Simulation summary

We ran r2SCAN on r2SCAN+rVV10 geometries on adsorbed atomic O on hydroxylated m-HfO₂(1̄11) with terminal and bridging OH coverages of 2.3 and 2.3 nm⁻² (surface coverage 0.76 nm⁻²) and found that its ΔE_vac (adsorbate-covered minus adsorbate-free surface) is 0.00 eV.

We ran r2SCAN on r2SCAN+rVV10 geometries on intact adsorbed acetone on bare Si(100), with buckled dimers (p(2×2)) (coverage 0.85 per nm²) and found that its ΔE_vac (adsorbate-covered minus adsorbate-free surface) is -0.29 eV.

When intact adsorbed aniline on hydroxylated α-Al2O3(0001), with 15.3 bridging OH per nm² (coverage 0.73 per nm²) is calculated with r2SCAN on r2SCAN+rVV10 geometries, the ΔE_vac (adsorbate-covered minus adsorbate-free surface) is -0.12 eV.

When reacted WF6 (split into CH3F5W (with CH3 from the slab, with no bond to the surface) and F (on Si)) on CH₃-terminated α-cristobalite SiO₂(101) (4.9 Si-CH₃/nm²) (surface coverage 0.61 nm⁻²) is calculated with r2SCAN on r2SCAN+rVV10 geometries (remark: other products may be lower), the ΔE_vac (adsorbate-covered minus adsorbate-free surface) is 0.37 eV.